DFT results

According to r²SCAN, Ti at the Ir Σ3 (112)[1-10] symmetric tilt GB (fcc) (Ir substitutional site, 3.7 Å off the boundary plane, 1 solute/0.72 nm²) (remark: this method missed its lab check) has an E$_{seg}$ relative to a substitutional site in bulk Ir (negative if bound) of 0.11 eV.